Calculated properties

[r2SCAN+rVV10] initially bare Si(111), with adatoms and rest atoms (2×2), after adsorbing 1.3 H per nm², removal of one surface atom as SiH(g), 1.53 nm² cell (remark: not checked against measurements; an upper bound): ΔE_removal at the most favorable site found, with any ligands drawn from the surface = 6.65 eV